Q: What does r²SCAN+rVV10 give for the (301) surface of Rb2SbBr5 [I4mm]?
A: The surface energy is 0.17 J/m2.

Task: estimate the r²SCAN+rVV10 result for the (1 0 0) surface plane of monoclinic Bi3AsTe2 [C2/c, No. 15].
Answer: surface energy 0.23 J/m2

Q: What does r²SCAN+rVV10 give for the (1 0 3) surface plane of tetragonal ErMn2Ge2 [I4/mmm, No. 139]?
A: The surface energy is 1.23 J/m2.

Q: What does r2SCAN give for the (110) surface of Gd3YTa12O36 [Cm] (remark: may be polar)?
A: The surface energy is 1.64 J/m2.

Task: estimate the r2SCAN result for the (001) surface of BaGa2As2 [P2/m].
Answer: surface energy 0.45 J/m2

Task: estimate the r2SCAN result for the (1 -1 1) surface plane of albite (NaAlSi3O8).
Answer: surface energy 1.39 J/m2

Task: estimate the r2SCAN result for the (0 0 1) surface plane of tetragonal Hf4NiGa [P4/mcc, No. 124].
Answer: surface energy 2.05 J/m2

Q: What does r2SCAN give for the (3 2 1) surface plane of aluminate sodalite Sr4Al6O12S (remark: may be polar)?
A: The surface energy is 1.34 J/m2.

Q: What does r2SCAN give for the (1 3 1) surface plane of orthorhombic TmAuAl2 [Cmcm, No. 63]?
A: The surface energy is 1.41 J/m2.

Q: What does r²SCAN+U give for the (0 0 1) surface plane of monoclinic Ca3ZnNi4(SO4)8 [C2/m, No. 12]?
A: The surface energy is 0.62 J/m2.

Q: What does r2SCAN give for the (1 1 -1) surface plane of monoclinic NaTl7Ti8W8O40F8 [Cm, No. 8]?
A: The surface energy is 0.58 J/m2.

Q: What does r²SCAN+rVV10 give for the (0 0 1) surface plane of tetragonal Hf3Si [P42/n, No. 86]?
A: The surface energy is 2.34 J/m2.

Q: What does r2SCAN give for the (2 1 0) surface plane of A15 V3As?
A: The surface energy is 2.47 J/m2.

Q: What does r2SCAN give for the (3 1 1) surface plane of cubic MnV2O4?
A: The surface energy is 1.44 J/m2.

Task: estimate the r2SCAN result for the (01-15) surface plane of rhombohedral CuGePSe [R3m, No. 160].
Answer: surface energy 0.59 J/m2

Task: estimate the r2SCAN result for the (1 0 2) surface plane of tetragonal CaCu2Sn2 [P4/nmm, No. 129].
Answer: surface energy 0.84 J/m2